Computed values

With r2SCAN+U, we obtain for CuMn(PO4)2 (space group P1, triclinic) a net spin moment of 0.00 μB/atom. With DFT-r2SCAN, we obtain for Y2Pt3GaGe4 (space group P-4m2, tetragonal) a Fermi-level DOS projected onto Y 4d orbitals (per eV per Y atom) of 0.34, a Fermi-level DOS projected onto Pt 5d orbitals (per eV per Pt atom) of 0.15, a Fermi-level DOS projected onto Ga 4s orbitals (per eV per Ga atom) of 0.055, a Fermi-level DOS projected onto Ga 4p orbitals (per eV per Ga atom) of 0.12, a Fermi-level DOS projected onto Ge 4s orbitals (per eV per Ge atom) of 0.032 and a Fermi-level DOS projected onto Ge 4p orbitals (per eV per Ge atom) of 0.17. Calculations on C30H20Co2N6O8 (space group P-1, triclinic) with r2SCAN+rVV10 yield a bulk modulus K of 18 GPa. Calculations on BaPd2Al (space group R-3m, rhombohedral) with DFT-r2SCAN yield a reflectance at a wavelength of 450 nm of 44 %, a reflectance at a wavelength of 550 nm of 48 %, a reflectance at a wavelength of 633 nm of 56 % and a reflectance at a wavelength of 650 nm of 59 %.